DFT results

When C8H8BrN3O2S (P-1) is calculated with HSE06 hybrid DFT, the calculated smallest direct band-gap energy E_g,dir is 3.87 eV and the calculated electronic band gap E_g with SOC included is 3.85 eV.
When Sc2FePt9 (P4/mmm) is calculated with r2SCAN meta-GGA, the atomic volume is 15.4 Å³ per atom.
When Hf3ZnO (Cmcm) is calculated with r2SCAN meta-GGA, the maximum ρλ over the transport axes is 41.8 ×10⁻¹⁶ Ω m².
We ran r2SCAN meta-GGA on CaYGa6 (Pmm2) and found that its Ca 3d projected DOS at the Fermi level (states/eV per Ca atom) is 0.27, its Y 4d projected DOS at the Fermi level (states/eV per Y atom) is 0.56, its Ga 4s projected DOS at the Fermi level (states/eV per Ga atom) is 0.062 and its Ga 4p projected DOS at the Fermi level (states/eV per Ga atom) is 0.24.
We ran r2SCAN meta-GGA on Tl3AgCr4O14 (C2/c) and found that its nearest-neighbour Cr–O distance is 1.60 Å, its nearest-neighbour Ag–O distance is 2.25 Å and its nearest-neighbour Tl–O distance is 2.66 Å.
When ScMgZr (P4/nmm) is calculated with r2SCAN meta-GGA, the maximum ρλ over the transport axes is 57.6 ×10⁻¹⁶ Ω m².
We ran r2SCAN+rVV10 on Cd2ZnAsI3 (Pm) and found that its average QTAIM charge of Cd is 0.66 e, its average QTAIM charge of Zn is 0.73 e, its average QTAIM charge of As is -0.72 e and its average QTAIM charge of I is -0.45 e.
When DyCu3Ga2 (P6/mmm) is calculated with r2SCAN meta-GGA, the average Bader volume per Dy atom is 17.2 Å^3, the average Bader volume per Cu atom is 15.3 Å^3 and the average Bader volume per Ga atom is 15.1 Å^3.
When Ti3InC2 (P6_3/mmc) is calculated with r2SCAN meta-GGA, the bulk modulus B is 161 GPa.
When Y4ZnC2Bi (P-6m2) is calculated with r2SCAN meta-GGA, the net magnetization is 0.15 Bohr magnetons per atom.
We ran r2SCAN meta-GGA on RhPtGe4 (C2/c) and found that its electronic density of states at the Fermi level N(E_F) is 0.33 per eV per atom.
We ran r2SCAN meta-GGA on V4CrAl (C2/m) and found that its NN V–V separation is 2.53 Å, its nearest-neighbour V–Cr distance is 2.55 Å and its nearest-neighbour Cr–Al distance is 2.62 Å.